Simulation summary

Task: estimate the PBE result for the (11-20) surface of ilmenite-type MgSnO3 (R-3) (5.3 Å film) (remark: doubtful: it includes the strain energy of another functional's geometry).
Answer: surface energy per unit area 1.37 J/m²

Q: What does MACE-MPA-0 (machine-learned potential) give for the (111) surface of Mn (Fm-3m) (6.1 Å film)?
A: The surface energy per unit area is 2.25 J/m².